Calculated properties

r2SCAN+rVV10 run on RbUI6 [C2/m] finished: hole effective mass along [010] = 0.62 m0, m*_h (∥ [10−1]) = 1.1 m0, hole effective mass m_h* at 13° to the [101] axis = 2.5 m0
r2SCAN+U run on Na4Fe2O5 [P21/c] finished: hole effective mass along [010] = 2.4 m0, hole eff. mass (14° from c) = 6.6 m0, hole effective mass at 14° from the normal to the bc plane = 22 m0
r2SCAN+rVV10 run on Cs2NdTmSe4 [P2/m] finished: hole effective mass along [100] = 0.52 m0, hole effective mass along [010] = 0.54 m0, hole effective mass perpendicular to the ab plane = 3.5 m0
r2SCAN+rVV10 run on GaHSe [Cm] finished: hole effective mass at 5° from the normal to the ab plane = 1.1 m0, effective mass of holes at 5° to the a-axis = 3.4 m0, hole effective mass along [010] = 3.5 m0